Simulation summary

With DFT-r2SCAN, we obtain for Ca3Ni4Ge4 [I-43m] an absolute value of eQV_zz/h at the nickel nucleus of 1.58 MHz, a Ni NQR frequency ν_NQR (highest line) of 0.788 MHz, a principal component of the electric field gradient at the germanium site of -11.4 ×10²¹ V/m², an electric field gradient asymmetry η at the germanium nucleus of 0.00, an absolute value of eQV_zz/h at the germanium nucleus of 53.9 MHz and a Ge NQR frequency ν_NQR (highest line) of 8.98 MHz. Calculations on NbTe2I2 [C2/m] with r²SCAN+rVV10 yield an absolute value of eQV_zz/h at the iodine nucleus of 656 MHz and an I NQR frequency ν_NQR (highest line) of 177 MHz. With DFT-r2SCAN, we obtain for Ti3Rh5Pd [P6_3/mcm] an absolute value of eQV_zz/h at the palladium nucleus of 23.8 MHz and a Pd NQR frequency ν_NQR (highest line) of 7.14 MHz. With r²SCAN+U, we obtain for Ni2GeF8 [C2/m] an absolute value of eQV_zz/h at the germanium nucleus of 12.4 MHz and a Ge NQR frequency ν_NQR (highest line) of 2.04 MHz. With DFT-r2SCAN, we obtain for Nb2Mn3Ni [R-3m] an absolute value of eQV_zz/h at the manganese nucleus of 8.76 MHz, a Mn NQR frequency ν_NQR (highest line) of 2.58 MHz, a principal component of the electric field gradient at the nickel site of 1.81 ×10²¹ V/m², an electric field gradient asymmetry η at the nickel nucleus of 0.69, an absolute value of eQV_zz/h at the nickel nucleus of 7.10 MHz and a Ni NQR frequency ν_NQR (highest line) of 3.82 MHz. Calculations on HfZrRhZn [P4mm] with DFT-r2SCAN yield an absolute value of eQV_zz/h at the zirconium nucleus of 5.21 MHz, a Zr NQR frequency ν_NQR (highest line) of 1.56 MHz, a principal component of the electric field gradient at the rhodium site of -5.81 ×10²¹ V/m², an electric field gradient asymmetry η at the rhodium nucleus of 0.00, a principal component of the electric field gradient at the zinc site of 1.37 ×10²¹ V/m² and an electric field gradient asymmetry η at the zinc nucleus of 0.00. Calculations on YFeCoGe2 [I-4m2] with DFT-r2SCAN yield an absolute value of eQV_zz/h at the cobalt nucleus of 28.3 MHz, a Co NQR frequency ν_NQR (highest line) of 6.05 MHz, a principal component of the electric field gradient at the germanium site of 6.69 ×10²¹ V/m², an electric field gradient asymmetry η at the germanium nucleus of 0.30, an absolute value of eQV_zz/h at the germanium nucleus of 31.7 MHz and a Ge NQR frequency ν_NQR (highest line) of 5.24 MHz. With r²SCAN+rVV10, we obtain for RbInThBr6 [P-31c] an absolute value of eQV_zz/h at the indium nucleus of 29.4 MHz, an In NQR frequency ν_NQR (highest line) of 4.90 MHz, a principal component of the electric field gradient at the thorium site of 5.02 ×10²¹ V/m², an electric field gradient asymmetry η at the thorium nucleus of 0.00, an absolute value of eQV_zz/h at the thorium nucleus of 378 MHz and a Th NQR frequency ν_NQR (highest line) of 113 MHz. With r²SCAN+rVV10, we obtain for LaScSe3 [Pnma] an absolute value of eQV_zz/h at the scandium nucleus of 9.38 MHz and a Sc NQR frequency ν_NQR (highest line) of 1.89 MHz. Calculations on La2RuZn3 [R-3m] with DFT-r2SCAN yield an absolute value of eQV_zz/h at the ruthenium nucleus of 2.97 MHz, a Ru NQR frequency ν_NQR (highest line) of 0.890 MHz, a principal component of the electric field gradient at the zinc site of -3.41 ×10²¹ V/m², an electric field gradient asymmetry η at the zinc nucleus of 0.00, an absolute value of eQV_zz/h at the zinc nucleus of 10.1 MHz and a Zn NQR frequency ν_NQR (highest line) of 3.02 MHz. Calculations on antiperovskite Mn3IrN [Pm-3m] with DFT-r2SCAN yield an absolute value of eQV_zz/h at the nitrogen nucleus of 0.061 MHz and a N NQR frequency ν_NQR (highest line) of 0.046 MHz. With DFT-r2SCAN, we obtain for Sr2LaPd4Sn3 [P-4m2] an absolute value of eQV_zz/h at the lanthanum nucleus of 111 MHz and a La NQR frequency ν_NQR (highest line) of 23.8 MHz.